First-principles data

We ran LDA on FePtCu2 (110) (space group P4mm) (film 3.8 angstroms in thickness) and found that its work function is 5.19 eV.